Calculated properties

1. calcite-type cobaltous carbonate: r²SCAN+U largest atomic moment 2.64 μB, magnetisation 0.00 T, lead of parallel spins over the best other order -6 meV per magnetic atom [expt.: saturation magnetisation 0.0603 T (in the basal plane, spontaneous weak ferromagnetic moment of canted antiferromagnet, not sublattice saturation)]
2. Ti$_{4}$Sr$_{4}$O$_{11}$ (space group Amm2): DFT (r2SCAN) (remark: the magnetic order is undecided) largest atomic moment 0.24 μB, magnetisation 0.09 T, size of the spin polarisation at Fermi level 62 %, lead of parallel spins over the best other order 0.0 meV per magnetic atom
3. manganotapiolite (manganese(II) tantalate): DFT (r2SCAN) largest atomic moment 4.13 μB, magnetisation 0.00 T, lead of parallel spins over the best other order -9 meV per magnetic atom
4. Cr$_{3}$TlS$_{5}$ (space group C2/m): r²SCAN+rVV10 largest atomic moment 2.73 μB, magnetisation 0.00 T, lead of parallel spins over the best other order -21 meV per magnetic atom
5. WAl$_{24}$Y$_{7}$O$_{48}$ (space group C2): DFT (r2SCAN) (remark: the magnetic order is undecided) largest atomic moment 1.47 μB, magnetisation 0.04 T, lead of parallel spins over the best other order 0.0 meV per magnetic atom
6. Mo$_{7}$NiBa$_{24}$O$_{48}$ (space group P1): DFT (r2SCAN) (remark: the magnetic order is undecided) largest atomic moment 0.47 μB, magnetisation 0.02 T, lead of parallel spins over the best other order 0.0 meV per magnetic atom
7. Pd$_{2}$CeLiAs$_{2}$ (space group P$\bar{3}$m1): DFT (r2SCAN) largest atomic moment 0.87 μB, magnetisation 0.00 T, size of the spin polarisation at Fermi level 0.00 %, lead of parallel spins over the best other order -7 meV per magnetic atom
8. In$_{31}$NbP$_{32}$ (space group P$\bar{4}$3m): DFT (r2SCAN) (remark: the magnetic order is undecided) largest atomic moment 1.01 μB, magnetisation 0.01 T, lead of parallel spins over the best other order -2 meV per magnetic atom